Computed values

formula & symmetry & system & method & remark & result \\
\hline
amorphous InGaO_x (In/Ga = 2/1) & - & O atom (bonded to 3 In and 1 Ga at 1.90 to 2.26 Å), defect-free, quenched sample 6 & r²SCAN with semicore states & such values missed their lab check; a learned potential made the glass & C_Q(¹⁷O) 1.96 MHz \\
sodium adatom on palladium (111) & - & - & RPBE & the same calculation in r2SCAN+rVV10 missed its lab check on barriers; the slab's magnetism may be an artefact & adatom migration barrier for hopping in the most favorable direction 0.019 eV \\
amorphous HfO2 between W(110) electrodes with 6.2 more O per nm² & - & interstitial H (1.2 Å outside the electrode's outer plane; nearest its centre are H at 0.0 Å, W at 1.9 Å and W at 1.9 Å) in a stack & PBEsol on r²SCAN geometries & atoms' shifts narrowly missed their lab check; one small model of the interface; the stack has a lower, rebuilt form & initial-state W 4f binding energy shift due to the defect, for a single atom 3.5 Å from the defect centre 0.01 eV; initial-state W 4f binding energy shift due to the defect, for a single atom 3.6 Å from the defect centre 0.02 eV; initial-state Hf 4f binding energy shift due to the defect, for a single atom 3.7 Å from the defect centre 0.04 eV \\
O vacancy with added 2 F near the interface of nitrided SiO2 on the polar faces of 4H-SiC & - & 0.6 Å into the amorphous SiO2 from interface 2, the C face, (000-1), of 4H-SiC against nitrided SiO2 & HSE & one site in one model; its rebonding leaves an atom further out short of a bond; its depth differs with its charge; this method missed its lab check & Fermi contact term of the C-13 hyperfine interaction on the highest-spin-density atom, charge state -1 77.9 MHz \\
amorphous SiO2 with 4.1 OH per nm² & - & band of the Si-O stretch of OH bonded to Si (mixed with the motion of the slab's own bonds; 4 modes per cell) at the reacting site before the step O-H* + SiMe3(NC4H8) → O-SiMe2(NC4H8)* + CH4, 1.5 nm² cell & GGA-PBEsol & not checked against measurements; one small patch, and a learned potential made the glass & integrated IR absorption intensity per cell, polarised along the surface normal 200 km/mol \\
freestanding (101)-oriented ZrO2 thin film 8 cation layers thick, cut from the ferroelectric orthorhombic Pca2_1 phase & - & polar axis c, at -1.5% biaxial strain, with 1 × (OH⁻ added on the positive face and H⁺ added on the negative face) per 36 Å² cell & LDA on r²SCAN+rVV10 geometries & not checked against measurements; the bare film is only metastable & energy of reaction of the pristine film with H2O, per charge pair formed on its faces (negative if exothermic) -3.735 eV \\
wurtzite AlN & P63mc & Ti on Al's site next to Zn on Al's site, charge +1, spin 1/2, about Cs symmetry, nucleus: Ti with 4 N at 1.89 to 1.93 Å, part of the defect, 4.95 Å from the atom with the most spin & DD-PBE0 on HSE06 geometries & transition-metal guests' couplings missed their lab check & A_iso(⁴⁷Ti) -2.14 MHz; ⁴⁷Ti anisotropic hyperfine coupling b (A∥ = a + 2b) -0.20 MHz \\
HfZrO4 & Pc & Ti on Hf's site next to Y on Zr's site, polar orthorhombic phase, Hf and Zr in alternate (001) planes, charge 0, spin 1/2, about C1 symmetry, nucleus: Ti with 7 O at 1.93 to 2.29 Å, part of the defect, 2.03 Å from the atom with the most spin & DD-PBE0 on HSE06 geometries & a lower, rearranged state exists & Voronoi spin population of the atom -0.044 electrons \\